bare Mo(110) slab, surface Mo atom (bonded to H and 10 Mo; level with the adsorbate-free surface's top heavy atom; one of 3 alike) beside the adsorbed product of the step aniline → NHPh* + H* (aniline dissociates at a bond to H), 0.89 nm⁻² coverage by PBEsol ΔSCF on r2SCAN+rVV10 geometries (remark: its lab check passed, but had no case like this; the product may have lower forms) => Mo 3d5/2 binding energy (referenced to the Fermi level, calibrated to one measured line) 227.71 eV, ΔBE(Mo 3d5/2) vs. the substrate peak -0.18 eV